Simulation summary

PET-MAD-S 1.6 (machine-learned potential) predicts that orthorhombic Cd$_{3}$Hg$_{2}$S$_{4}$Te [Imm2] (-1.5% biaxial strain in the (100) plane) has a lowest Γ-point phonon frequency excluding acoustic modes (imaginary reported as negative) of 19.78 cm⁻¹. N12-SX gives cubic Ba$_{3}$MgSe$_{4}$ [Pm$\bar{3}$m] a calculated band gap of 1.0 eV. r2SCAN gives cubic Mg$_{3}$NSb [Pm$\bar{3}$m] (-1.6% biaxial strain in the (001) plane) a volume of 16 Å³ per atom. TASK gives cubic SnS$_{2}$ (stannic sulfide) [Fd$\bar{3}$m] (-3.6% uniaxial strain along [001], other dimensions held) a calculated band gap of 1.9 eV. In the lab, unstrained SnS2 (hexagonal, P-3m1) shows a band gap of 2.3 eV. PET-MAD-S 1.6 (machine-learned potential) gives cubic Ba$_{2}$AgAs [Fm$\bar{3}$m] a v$_{L}$ (polycrystal) of 3.135 km/s, a transverse elastic wave velocity in the polycrystal of 1.672 km/s and a θ$_{D}$^el of 173.7 K. HSE06 predicts that tetragonal SrAgAuGe$_{2}$ [I$\bar{4}$m2] has a volume of 22 Å³ per atom. HSE06 predicts that Pb4SnS3Se2 [Imm2] has a calculated band gap of 0.5 eV. HSE06 gives monoclinic NaLiCdO$_{2}$ [C2/m] (+0.75% biaxial strain in the (001) plane) a calculated band gap of 2.4 eV. r²SCAN+D3(BJ)-ATM predicts that cubic CaTiF$_{6}$ (calcium fluorotitanate) [Fm$\bar{3}$m] has a static dielectric constant of 6. HSE12s gives rhombohedral Ga$_{3}$Al$_{4}$P$_{3}$As$_{4}$ [R3m] a calculated band gap of 1.9 eV. mBEEF predicts that cubic Nb$_{2}$MoRu [Fm$\bar{3}$m] has a volume of 16 Å³ per atom. PET-MAD-S 1.6 (machine-learned potential) gives rhombohedral CaHgCl$_{2}$ [R$\bar{3}$m] an elastic modulus C$_{44}$ of 0.78 GPa, a Poisson's ratio (Voigt–Reuss–Hill average) of 0.251, a v$_{L}$ (polycrystal) of 1.721 km/s, a transverse elastic wave velocity in the polycrystal of 0.993 km/s and a θ$_{D}$^el of 101.0 K. HSE06 gives tetragonal Y$_{3}$LuZn$_{2}$In$_{2}$ [I4mm] a v$_{L}$ (polycrystal) of 4.114 km/s, a transverse elastic wave velocity in the polycrystal of 2.410 km/s and a θ$_{D}$^el of 274.4 K. r²SCAN+D3(BJ)+SOC predicts that orthorhombic SrZnGa [Imm2] has a volume of 23 Å³ per atom. r2SCAN gives rhombohedral Ag$_{3}$Sn$_{4}$ [R$\bar{3}$m] a calculated band gap of 0.0 eV. PBEsol predicts that monoclinic La$_{6}$P$_{2}$Se$_{3}$S [C2] (remark: without LO-TO splitting) has an ω$_{max}$(Γ) of 268 cm⁻¹.